Calculations on CsVI6 in F-43m with TPSS yield a magnetization M of 0.03 μ_B/atom.

Calculations on LaSc$_5$SiSe$_3$S$_2$ in Cm with optB88-vdW yield a calculated E$_g$ of 0.00 eV.

Calculations on BeNaAgSiSe$_4$ in C2 with GGA-PBEsol yield an atomic volume of 22.5 A^3/atom.

Calculations on Ru$_3$GaGe$_2$ in P$\bar{6}$m2 with r²SCAN yield an atomic volume of 16.6 A^3/atom.